Al2Ga6Se5S3 [P3m1], Te replacing S (site 2 of 3), on 1 of 9 sublattice sites / vdW-DF (remark: doubtful: it includes the strain energy of another functional's geometry) / substitution energy: 0.86 eV
HgAg2SiS2Se2 [C2], As replacing Se, on 1 of 8 sublattice sites / r2SCAN / substitution energy: 1.26 eV